First-principles data

Formula, Symmetry, Theory, D(EF) [per eV per atom]
Ti10BBi6, P-31m, r²SCAN, 0.64
Sr3Ba11, Immm, r²SCAN, 0.81
ordered Sr1.5Ca3.5Pd2, C2/m, r²SCAN, 0.61
Sn3Ga2Ba, P6/mmm, r²SCAN, 0.42
Sr3Cu3Ga, C2/m, r²SCAN, 0.56
Ga3Sc10Te3, P-62m, r²SCAN, 0.57
TiPt6Cu5, Cmmm, r²SCAN, 0.38
Y6FeSe2, P-62m, r²SCAN, 0.61